Computed values

Formula, Space group, Method, Conduction-band effective mass [m_e]
rhombohedral alite (Ca3O5Si), -, r2SCAN, 0.54
Na6MnF12, P-1, r2SCAN+U, 44.00